Simulation summary

vdW-DF2 predicts that tetragonal Zn₂ZrSi [P4/mmm] has a DOS near E_F (about ±0.2 eV) of 0.400 states/eV per atom, a Fermi-surface average of v_F of 6.113 10⁵ m/s, a direction-averaged ω_p of 5.592 eV, a ħω_p,ab of 5.791 eV, a free-carrier plasma energy in the c direction of 5.171 eV and a direction-averaged ρλ of 12.32 10⁻¹⁶ Ω m².
LAK predicts that cubic Zr₃YN₄ [Pm3̄m] has a DOS near E_F (about ±0.2 eV) of 0.289 states/eV per atom.